- cesium zinc phosphide (CsZn₄P₃) in P4/mmm, #123, -1.2% uniaxial deformation along [001]: r2SCAN mean transverse strain 0.198 %
- Mo$_{3}$SnS$_{7}$Te in No. 156, uniaxial [1$\bar{1}$00] strain of +1%: r2SCAN+D3(BJ) mean transverse strain -0.200 %
- Al2PSb in P3m1, +1.5% uniaxial strain along [11-20]: r2SCAN mean transverse strain -0.351 %
- niobium tungsten ruthenium silicide (NbWRu₆Si₄) in I4/mmm, #139, -1% uniaxial deformation along [001]: PBEsol mean transverse strain 0.307 %
- LaPdSi in No. 187, uniaxial [1$\bar{1}$00] strain of +2.4%: r2SCAN mean transverse strain -0.948 %
- 2H-TaSe$_{2}$, uniaxial [1$\bar{1}$00] strain of +1.6%: r2SCAN+D3(BJ) mean transverse strain -0.327 %
- ordered W$_{0.5}$Mo$_{0.5}$S$_{2}$ in No. 187, uniaxial [11$\bar{2}$0] strain of -1%: r2SCAN+D3(BJ) mean transverse strain 0.192 %
- La2O2Te in I4/mmm, +0.75% uniaxial strain along [110]: r2SCAN mean transverse strain -0.193 %
- rhombohedral CdSnO$_{3}$, uniaxial [11$\bar{2}$0] strain of -0.75%: r2SCAN mean transverse strain 0.284 %
- Al8P4As3Sb in P3m1, -0.75% uniaxial strain along [11-20]: r2SCAN mean transverse strain 0.175 %
- 2H-SiC, uniaxial [1$\bar{1}$00] strain of -1.6%: r2SCAN mean transverse strain 0.217 %
- Co$_{2}$PtPdSi$_{2}$ in No. 99, uniaxial [110] strain of +2.25%: r2SCAN mean transverse strain -0.604 %
- ordered Ge$_{0.25}$Si$_{0.75}$ in No. 148, uniaxial [0001] strain of -0.5%: r2SCAN mean transverse strain 0.090 %
- CdSnAsSb in No. 160, uniaxial [0001] strain of +3%: r2SCAN mean transverse strain -0.465 %
- ordered Mg$_{0.75}$Zn$_{0.25}$O in No. 166, uniaxial [0001] strain of -1.5%: r2SCAN mean transverse strain 0.301 %
- In2Al2SbAs3 in P-4m2, +1.5% uniaxial strain along [001]: HSE06 mean transverse strain -0.483 %